Computed values

Formula, Space group, Case, Method, Remark, Result
hydroxylated α-Al2O3(0001) surface (15.3 bridging OH nm⁻²), -, "reaction O-H* + O-Co(C5H5)* → (O)2Co* + CpH (later ligand exchange; following O-H* + CoCp2 → O-Co(C5H5)* + CpH; the grafted Co is bonded to one O and two OH of the surface), 1.37 nm² cell", rev-vdW-DF2//r2SCAN+rVV10, "r2SCAN+rVV10 missed its lab check on barriers; a spin crossing wasn't calculated; the path ends above the lowest product, and the step's own rise may be far lower; the reference surface isn't in its lowest form; the surface rearranged as it relaxed", effective energy barrier including the desorption step (largest climb from any state to any later state) 2.59 eV
amorphous phase of CaMgSi2O6, -, "reaction Si-O + NH3 → Si-NH2 + H-O of one molecule with one Si-O bond, at one 1.68 Å bond picked as typical, with the attacked Si bonded to 4 O, and the leaving O to 2 Si and 1 Mg at angles of 96° and 126° to the bond", transition-state theory on r2SCAN+rVV10, "not checked against measurements; a learned potential made the glass; other bonds change too; the search is unsure in glasses with a metal; rough, as the saddle's unstable mode wasn't resolved; includes a lasting rearrangement of the glass; no tunnelling or back reaction", reaction rate per bond at 400 °C in equilibrium with a gas reservoir at 1 bar (log10 of the value in s⁻¹) -10.4; reaction rate per bond at 900 °C in equilibrium with a gas reservoir at 1 bar (log10 of the value in s⁻¹) -3.9
gas-phase dissociative electron attachment e⁻ + Hf(NMe2)3(OAc) → Hf(NMe2)2(OAc)⁻ + NMe2, -, -, ωB97M-V//ωB97X-D3(BJ), not checked against measurements, reaction threshold energy from thermochemistry at 0 K 3.90 eV
a regular Hf-O bond near the interface of HfO2 on GaAs(110), -, "1.8 Å into the amorphous HfO2 from interface 1, the upper (110) face of GaAs against HfO2, total charge 0, reaction: Hf-O + H2 → Hf-H + H-O", HISS + transition-state theory with a kT/h prefactor, one path at one site in one model; the products have a lower arrangement; not checked against measurements, "log10(k_reverse [s⁻¹]) at 125 °C, incl. ZPE 9.6; log10(k_reverse [s⁻¹]) at 400 °C, incl. ZPE 11.2"
oxidation of the Ge–Si bond in Ge(SiH3)(OH)2-SiH3 (a cluster model of SiGe) by aqueous H2O2 in the presence of HCl, -, "3 further explicit waters, etchant at 1 mol/L, its parts already together, a second alternative to the lowest path found, multistep oxidation", ωB97M-V/SMD//B3LYP-D4, this method missed its lab check; ωB97M-V's barriers for Ge and SiGe are far above those from measured etch rates, largest free energy barrier at 25 °C measured from the reactants or any preceding minimum 91.8 kJ/mol
reaction Hf(N(CH3)2)4(NH3)* → Hf(N(CH3)2)3(NH3)* + N(CH3)2* on Hf/N-terminated HfN(100), -, -, harmonic transition-state theory on RPBE//rev-vdW-DF2, -, "base-10 logarithm of the forward reaction rate constant in s⁻¹ at 200 °C 6.0; base-10 logarithm of the forward reaction rate constant in s⁻¹ at 300 °C 7.3; base-10 logarithm of the forward reaction rate constant in s⁻¹ at 400 °C 8.2; log10 of the reverse rate coefficient in s⁻¹ per surface site at 300 °C, for unit coverages of the reacting species -2.3"
interstitial O defect in the near-interface region of an amorphous SiO2/monolayer MoS2 stack, -, "0.1 Å into the monolayer MoS2 from interface 1, bonded to 1 S at charge 0, bonded to 1 S at charge -2", HISS, one site in one model; shallow levels aren't counted, thermodynamically stable charge state over the entire 1L-MoS2 band gap 0.00 e
Nb6 cluster adsorbed on graphene, -, unreacted with the surface, rev-vdW-DF2, the same calculation in r2SCAN+rVV10 missed its lab check, energy change on going from the flat-lying to the heaped or upright form -2.33 eV
zinc-blende InP, F-43m, "Mg on In's site next to P on In's site, charge -1, C1 symmetry, local vibrational mode: the 5th highest of 14 found about its light atoms, mostly of atoms other than the defect's P and Mg, in a phonon gap", r²SCAN, "its lab check passed, but had no case like this; further local modes may be missing", harmonic vibrational frequency 282 cm^-1
TiN, Fm-3m, "ordered alloy with C on 1 of 8 N sites, neutral Ti8N7C cell of symmetry Fm-3m", r²SCAN, -, average lattice parameter a referred to the host unit cell 4.243 Å
the gas-phase dissociative electron attachment e⁻ + Ni(CO)(PH3) → Ni(PH3)⁻ (as loosely held pieces) + CO, -, -, ωB97M-V//ωB97X-D3(BJ), "not checked against measurements; unsure, as CCSD(T) disagrees; the double hybrid and the other functionals disagree", reaction threshold energy from thermochemistry at 0 K 1.49 eV
a-GaZnO (Ga:Zn = 5:1), -, "Ga atom (neighbours O at 1.82, 1.82, 1.82 and 1.95 Å; nearest metal Ga at 3.00 Å; 2.41 Å from the defect) at interstitial H (charge +1; as a hydroxyl; nearest metals Ga at 2.4 Å, Ga at 2.4 Å, Ga at 2.4 Å, Ga at 2.5 Å and Ga at 2.9 Å)", r2SCAN ΔSCF, "not checked against measurements; a learned potential made the glass; without the cell's charged background, about 0.2 eV higher per unit of positive charge", XPS chemical shift ΔE_b of the Ga 2p level relative to its mean in the defect-free film 0.46 eV
first intermediate in the aqueous cleavage of the Si-H bond of SiH(SiH3)F-H (a cluster model of silicon) by OH⁻, -, "3 further explicit waters, etchant at 1 mol/L, associative path; at this point: adduct", ωB97M-V/SMD//B3LYP-D4, -, Wiberg index of the scissile Si–H bond to the leaving group 0.90; IAO atomic charge at the Si centre 0.92 e; IAO partial charge of the leaving hydrogen atom -0.20 e; Wiberg bond order (WBO) of the new silicon–oxygen bond 0.52
a-InGaZnO (In:Ga:Zn = 1:3:6), -, "H atom (neighbours Zn at 1.56 Å (which has 3 O), Zn at 1.75 Å (2 O); nearest O at 2.81 and 2.85 Å) at an O vacancy holding one H (charge 0; as H on metal; the missing O was bonded to 1 Ga and 3 Zn; nearest metals Zn at 1.5 Å, Zn at 1.9 Å, Zn at 2.3 Å, Ga at 2.5 Å and In at 3.6 Å)", r²SCAN, not checked against measurements; a learned potential made the glass; it may ionize in a larger cell; this form is never the stable one in HSE06, one-third of the trace of the ¹H hyperfine tensor 59.7 MHz; ¹H A-tensor principal value (smallest by absolute value) 55.3 MHz; ¹H HFCC (intermediate-magnitude principal component) 55.9 MHz; ¹H HFCC (largest-magnitude principal component) 67.8 MHz
clean rutile SnO2(110) surface with 6.2 H nm⁻² adsorbed, -, 1.29 nm² cell, r2SCAN+rVV10, "a rebuilt layer, which a real surface needn't reach; electrons probably enter the slab's conduction band, so it's sensitive to the cell and method; from a provisional projection; sensitive to the slab's thickness", "ICOHP_avg,before of retained O–Sn back bonds for surface O that ends up bonded to 1 added H -5.21 eV; avg. ICOHP (O–Sn back bonds, intact), after modification, surface O bound to 1 added H -3.81 eV"
α-cristobalite SiO2(101) with 4.9 single silanols per nm², -, "reaction O-VO(OiPr)2* + H → O-VO(OiPr)* + iPrOH (ligand's removal by a hydrogen atom; following O-H* + VO(OiPr)3 → O-VO(OiPr)2* + iPrOH; the grafted V is bonded to one O of the surface), 1.63 nm² cell", transition-state theory on RPBE//r2SCAN+rVV10, not checked against measurements, "lg(r/s⁻¹) per free surface site, gas → TS, 1 Torr, 100 °C 0.8; lg(r/s⁻¹) per free surface site, gas → TS, 1 Torr, 200 °C 1.7; lg(r/s⁻¹) per free surface site, gas → TS, 1 Torr, 300 °C 2.3; lg(r/s⁻¹) per free surface site, gas → TS, 1 Torr, 400 °C 2.7"
one Ni atom adsorbed on a monolayer of h-BN, -, -, transition-state theory on rev-vdW-DF2, "the same calculation in r2SCAN+rVV10 missed its lab check on barriers; the prefactor is assumed, and may be tenfold off", jump rate per path along the easiest diffusion direction at 25 °C 760000 s⁻¹; jump rate per path along the easiest diffusion direction at 100 °C 2.3e+07 s⁻¹; jump rate per path along the easiest diffusion direction at 250 °C 1.3e+09 s⁻¹; jump rate per path along the easiest diffusion direction at 400 °C 1.2e+10 s⁻¹
zinc-blende GaAs, "F-43m, No. 216", "gallium monovacancy neighboring an interstitial hydrogen atom (V_{Ga}–H_{i}), net spin 1 μB at charge -1 and 0 μB at charge -2", HSE06, such values missed their lab check, emission FWHM at 0 K for electron capture in charge state -1 0.12 eV; emission FWHM at 0 K for hole capture in charge state -2 0.09 eV
"initially bare ZrN(100), after adsorbing 14.3 H per nm²", -, "reaction H(g) → H(surface), 0.84 nm² cell", rev-vdW-DF2//r2SCAN+rVV10, "not checked against measurements; a rebuilt layer, which a real surface needn't reach", "cumulative average reaction energy up to this coverage, starting from zero -2.46 eV"
gas-phase reaction TaMe5 + HF → TaMe4F + CH4, -, -, transition-state theory on CCSD(T)//PBE0-D3(BJ), not checked against measurements; the reactants first form a complex; the barrier from the reactants' complex may be much higher, common logarithm of the pseudo-unimolecular rate constant in s⁻¹ at 200 °C with the co-reactant at 100 Pa 2.6; common logarithm of the pseudo-unimolecular rate constant in s⁻¹ at 300 °C with the co-reactant at 100 Pa 2.6; common logarithm of the pseudo-unimolecular rate constant in s⁻¹ at 400 °C with the co-reactant at 100 Pa 2.5
reaction CoCp(CO)2* → Co(CO)2* + (Cp)* on Si-terminated CoSi2(111) precovered with 6.1 I per nm², -, 1.49 nm² cell, optB88-vdW//rev-vdW-DF2, "the same calculation in rev-vdW-DF2 missed its lab check on clean surfaces' barriers; the layer rearranges into a higher form than its reference, and a lower one may exist; the search may have missed a lower arrangement of the layer; a lower path may have been missed; only an estimate, as no saddle converged; DFT didn't follow the whole path", E_a from the adsorbed reactant 2.37 eV; E_TS − E(gas-phase reactant) 1.69 eV
*MoO2Br2 → *MoO2Br + *Br on Mo(321) predosed with bromine to 6.3 atoms nm⁻², -, 1.11 nm² cell, r2SCAN+rVV10//rev-vdW-DF2, "the same calculation in rev-vdW-DF2 missed its lab check on clean surfaces' barriers; the saddle has no imaginary mode on a rigid slab; the layer rearranges into a higher form than its reference, and a lower one may exist", E_TS − E(gas-phase reactant) -3.71 eV
a-GaZnO (Ga:Zn = 1:5), -, "Ga atom (bonded to 5 O; 3.75 Å from the defect) at an O vacancy holding one H (charge +1; as H on metal; the missing O was bonded to 1 Ga and 3 Zn; nearest metals Zn at 1.9 Å, Ga at 2.0 Å, Zn at 2.0 Å, Zn at 2.4 Å and Zn at 3.1 Å)", LAK on r2SCAN geometries, such values missed their lab check; a learned potential made the glass, ⁷¹Ga quadrupolar coupling constant C_Q 9.1 MHz
bare (111)-oriented palladium surface, -, "ordered monolayer of the phosphonic acid C4H11O3P (R-PO(OH)2 → RPO3H* + ½ H2, R = butyl), 5.09 molecules per nm², 1 per cell", optB88-vdW on rev-vdW-DF2 geometries, not checked against measurements; r2SCAN+rVV10's magnetism here may be an artefact, reaction energy per molecule relative to the uncoated surface and gas-phase molecules (negative = favorable) -1.36 eV
hafnon (HfSiO4), -, "boron incorporated on the silicon sublattice neighboring phosphorus incorporated on the silicon sublattice (BSi–PSi), charge 0, Cs symmetry, local vibrational mode: the 2nd highest of 6, mostly of atoms other than the defect's P and B, in a phonon gap", r²SCAN, "its lab check passed, but had no case like this", harmonic vibrational frequency 853 cm^-1
isolated N adatom on an unsupported GaSe monolayer, -, -, HSE06, "the same atoms are lower as another defect; such sites, shapes and spins missed their lab check", total spin magnetization for charge state +1 2 μ_B; d(N–Se) to the nearest neighbour at q = +1 1.70 Å; Bader charge on N (q = +1) -0.94 e; total spin magnetization for charge state 0 1 μ_B; d(N–Se) to the nearest neighbour at q = 0 1.78 Å; h_N above the outer atomic plane (q = 0) 0.27 Å
a-InZnO (In:Zn = 1:3), -, "Zn atom (bonded to 4 O; 2.57 Å from the defect) at interstitial H (charge +1; as a hydroxyl; nearest metals Zn at 2.4 Å, Zn at 2.4 Å, Zn at 2.6 Å, In at 2.6 Å and In at 2.9 Å)", r²SCAN, "not checked against measurements; a learned potential made the glass; without the cell's charged background, about 0.2 eV higher per unit of positive charge; with the core hole its sign may differ", initial-state contribution to the Zn 1s binding energy shift from the average over Zn atoms in the defect-free film 0.12 eV; initial-state Zn 1s core-level shift (CLS) from the same atom's binding energy in the pristine structure 0.02 eV
individual Pt adatom at the Ir(111) B-step with triangular microfacets, -, -, r2SCAN+rVV10, -, distance to the nearest Ir atom at the step's foot 2.58 Å; net Bader charge at the bottom of the step -0.19 e; absolute Hirshfeld spin magnetic moment at the base of the step 0.00 μ_B
gaseous GaMe(NMe2), -, name: (dimethylamido)(methyl)gallium, binary-encounter-Bethe (BEB) theory on G0W0 levels//ωB97X-D3(BJ), not checked against measurements, Maxwellian EII rate coefficient at kT_e = 2 eV 8e-16 m³/s; Maxwellian EII rate coefficient at kT_e = 3 eV 4.7e-15 m³/s; Maxwellian EII rate coefficient at kT_e = 5 eV 2.5e-14 m³/s; Maxwellian EII rate coefficient at kT_e = 10 eV 1.2e-13 m³/s
amorphous In-Zn oxide (In:Zn = 1:5), -, "Zn atom (bonded to 4 O; 2.04 Å from the defect) at an O vacancy (charge 0; the missing O was bonded to 4 Zn; nearest metals Zn at 1.6 Å, Zn at 1.7 Å, Zn at 1.8 Å, Zn at 2.0 Å and Zn at 3.4 Å)", LAK on r2SCAN geometries, such values missed their lab check; a learned potential made the glass, ⁶⁷Zn quadrupole coupling constant (C_Q) 19.8 MHz
Ta-N bond-breaking reaction in wet etching of an oxidized tantalum nitride surface (modeled as the cluster TaO(OH)2-NHTaO(OH)2) by aqueous HCl, -, "3 further explicit waters, etchant at 1 mol/L, its parts already together, a path on which the metal first binds the new group", r2SCAN-D4/SMD//B3LYP-D4, "this method missed its lab check; the change with temperature is unreliable; the metal has fewer neighbors than in many solids, so may react far more easily than its film; the metal may hold too few waters; ωB97M-V's barriers on metals are below measured ones; forms with a further bridge, which can be much lower, were left out", per-bond log10 TST rate (rate in s⁻¹) for 1 M preassociated etchant at T = 80 °C 5.9
polar orthorhombic (Pca21) ZrO2 with Mg on 3.12% of the cation sites and Nb on 6.25% of the cation sites, -, "stress-free, one quasi-random Zr29Nb2MgO64 cell, lowest unconstrained path found for polarization reversal in 32 formula units", r2SCAN+rVV10, -, V‡ per cation site 33.77 Å³; calculated band gap (at the transition state) 3.70 eV